Computed values

compound	symmetry	system	theory	remark	result
wurtzite AlN	P63mc	P on Al's site, charge -1, spin 1/2, about Cs symmetry, nucleus: Al with 4 N at 1.87 to 1.90 Å, 5.81 Å from the atom with the most spin, mean of 2 alike	PBEsol on HSE06 geometries	this charge is never the stable one	quadrupole coupling constant CQ(²⁷Al) 1.96 MHz; local spin population from Voronoi analysis 0.003 electrons
dissociation of adsorbed CF3CCHC(CF3)O into CF3CCHC(CF2)O* and F* on Al-terminated θ-CuAl2(001)	-	-	optB88-vdW//rev-vdW-DF2	not checked against measurements; the surface itself rearranges	surface reaction energy ΔE, each adsorbate in its own cell -2.04 eV
α-cristobalite SiO2(101) surface with 4.9 single silanol groups per nm²	-	band of the O-H stretch of hydrogen-bonded OH bonded to Si (2 modes per cell) at the reacting site before the step Hf-O-H* + SiCl4 → Hf-O-SiCl3* + HCl (earlier: HfCl4 binds at O-H and loses Cl as HCl, then H2O replaces the grafted group's Cl with OH, releasing HCl (three times)), 1.6 nm² cell	r2SCAN+rVV10	such values missed their lab check in r2SCAN+rVV10	intensity-weighted ⟨ν̃_harm⟩ 3338 cm⁻¹; harmonic freq. (deuterated, H → D) 2438 cm⁻¹
EI fragmentation AlH(PH3) + e⁻ → [PH3]⁺ + AlH + 2e⁻ (gas phase)	-	-	B2GP-PLYP-D3(BJ)//ωB97X-D3(BJ)	not checked against measurements	Eth (thermochemical, 0 K) 9.93 eV
amorphous-phase Ga2O3	-	mean spectrum of 8 random O atoms, defect-free, quenched sample 4, 1 eV broadening, energy scale calibrated to ZnO's measured peak	LAK with a full core hole on r2SCAN geometries	not checked against measurements; a learned potential made the glass	peak absorption cross section at the oxygen K edge (1st peak out of 2) 1.22 Mb; maximum cross-section σ_max of O K-edge absorption peak 2 of 2 0.73 Mb
(0001) GaN capped with Al2O3	-	interstitial H (charge +1; 3.5 Å into the amorphous Al2O3 from the interface at the N face (000-1) of GaN; nearest its centre are H at 0.0 Å, O at 1.0 Å and O at 1.9 Å) in a stack	PBEsol on HSE06 geometries	atoms' shifts narrowly missed their lab check; one small model of the interface; the glass has partly ordered; includes a wider rearrangement of the stack	initial-state Al 2p core-electron binding energy shift (ΔCEBE) induced by the defect on one atom lying 3.2 Å from its centre, the higher in value of 2 classes at that radius 0.64 eV; initial-state O 1s BE with the defect minus that without it, for one atom 3.2 Å from the defect center 0.23 eV; initial-state Al 2p BE with the defect minus that without it, for one atom 3.3 Å from the defect center 0.33 eV; initial-state O 1s BE with the defect minus that without it, for one atom 3.4 Å from the defect center 0.29 eV
alpha-Al2O3	R-3c	Mo on Al's site, in its lowest form at each charge	DD-r2SCAN	the supercell may bias an open shell's anisotropy; not checked against measurements	dE_f/dε for biaxial strain in the (001) plane, tension positive, q = 0 -266 meV/%; slope of defect formation energy vs. axial tensile strain, uniaxial stress in the [100] direction, q = 0 -94 meV/%
aqueous [Pt(C2H7NO)(H2O)2]²⁺	-	square planar, singlet, ligand bound by 1 alcohol OH and 1 amine N, protonated at coordinated alcohol O; ligand, in any protonation state: ethanolamine	ωB97M-V/SMD//B3LYP-D4 with no outer waters	-	WBI(Pt–N_amine) 0.53; Wiberg bond order from Pt to the ligand's alcohol OH 0.38; smallest Wiberg bond order among the Pt–OH2 bonds 0.30; maximum Pt–OH₂ Wiberg bond index 0.36
the reaction CHNCH* → HCN* + CH* on Al/Co-terminated CoAl(110)	-	-	optB88-vdW//rev-vdW-DF2	not checked against measurements	surface reaction energy ΔE, each adsorbate in its own cell -1.25 eV
*AlH(CH3)2 → *Al(CH3)2 + *H on the Al/Ni-terminated NiAl(110) facet	-	-	rev-vdW-DF2	this method missed its lab check	activation barrier relative to the adsorbed reactant 0.06 eV; TS energy vs. gas-phase reactant -1.72 eV
bixbyite In2O3	Ia-3	vacancy of In next to interstitial H, charge -1, spin 1/2, on the In site with 6 O at a mean 2.19 Å, about C1 symmetry, nucleus: In with 6 O at 2.06 to 2.29 Å, 2.29 Å from the atom with the most spin	DD-PBE0 on HSE06 geometries	this charge is never the stable one; the isotropic part lacks core polarization	isotropic part of the ¹¹⁵In hyperfine interaction -53.0 MHz; axial component of the ¹¹⁵In hyperfine tensor, (A∥ − a_iso)/2 -2.03 MHz
amorphous In-Zn mixed oxide with a molar In-to-Zn ratio of 2:1	-	O atom (bonded to 4 In; 2.60 Å from the defect) at an O vacancy (charge +2; the missing O was bonded to 3 In and 1 Zn; nearest metals Zn at 1.9 Å, In at 2.3 Å, In at 2.6 Å, In at 2.7 Å and In at 3.2 Å)	r2SCAN meta-GGA	not checked against measurements; a learned potential made the glass; without the cell's charged background, about 0.2 eV higher per unit of positive charge; with the core hole its sign may differ	initial-state O 1s core-level shift (CLS) from the mean O binding energy in the defect-free film 0.24 eV; initial-state O 1s core-level binding energy shift relative to the same atom in the defect-free structure 0.45 eV
Si (elemental silicon)	-	F in an interstitial position next to Au at a substitutional site, charge -1, spin 1/2, about Cs symmetry, nucleus: Si with 4 Si at 2.35 to 2.36 Å, 3.79 Å from the atom with the most spin	HSE06 hybrid DFT	sensitive to the k-mesh; the isotropic part lacks core polarization	²⁹Si A-tensor principal component of least magnitude -23.6 MHz; ²⁹Si principal hyperfine coupling constant (intermediate in magnitude) -24.5 MHz; largest-magnitude principal value of the ²⁹Si hyperfine tensor -35.6 MHz
wurtzite AlN carrying Be on the cation sublattice at 8.33% site occupancy and O on the anion sublattice at 8.33% site occupancy	-	stress-free, one quasi-random Al44Be4N44O4 cell, single domain	r2SCAN+rVV10	not checked against measurements	C11 368 GPa; C12 120 GPa; C13 98 GPa; C33 373 GPa; C44 117 GPa
gas-phase Te(OH)2 fragmentation yielding Te(OH) and OH	-	-	CCSD(T)//ωB97X-D3(BJ)	not checked against measurements	BDE(0 K) 2.90 eV
one Y atom on free-standing monolayer 1H-MoS2 with a 21.8° tilt boundary of pentagons and heptagons, with S-S bonds	-	-	HSE06+rVV10 on r2SCAN+rVV10 geometries	the same calculation in r2SCAN+rVV10 missed its lab check	adsorption energy at the most stable site, relative to the isolated atom (positive = bound) 6.34 eV; ETS (through-sheet penetration, free atom = 0) -5.23 eV; energy of the lowest-energy site referenced to the adatom on the pristine sheet -3.75 eV; energy change from an adatom on the pristine sheet to the transition state for crossing the sheet -2.64 eV